Within AM05, Tl$_4$MoS$_4$ [P-43m] is found to have a density of states within about 0.2 eV of the Fermi level of 0.616 states/eV per atom. Within r²SCAN, Ti$_3$Mo$_5$ [Cmmm] is found to have a density of states within about 0.2 eV of the Fermi level of 1.267 states/eV per atom. CV$_2$ [P-3m1] (+2% (11-20) biaxial strain, out-of-plane dimension fixed) was studied in SCAN (remark: doubtful: the average over energy may be far from the value at the Fermi level itself, and can even change the other way), where its density of states within about 0.2 eV of the Fermi level equals 0.423 states/eV per atom. Within rev-vdW-DF2, Pb$_2$In$_2$S$_3$Po$_2$ [P-3m1] is found to have a density of states within about 0.2 eV of the Fermi level of 0.191 states/eV per atom. Within HSE06, PbGe$_3$ [P-4m2] (+1% (110) biaxial strain, out-of-plane dimension fixed) is found to have a density of states within about 0.2 eV of the Fermi level of 0.049 states/eV per atom. CoFe$_2$Si [Fm-3m] was studied in PBEsol, where its density of states within about 0.2 eV of the Fermi level equals 1.167 states/eV per atom, its mean Fermi velocity equals 2.077 10⁵ m/s, its spin polarisation near the Fermi level equals -66.47 % and its largest spin moment on one atom equals 1.666 μB. MgHg$_2$SSe$_2$ [P3m1] was studied in HSE06, where its density of states within about 0.2 eV of the Fermi level equals 0.195 states/eV per atom. Within HSE06, La$_6$LuGaO [F-43m] is found to have a density of states within about 0.2 eV of the Fermi level of 0.682 states/eV per atom.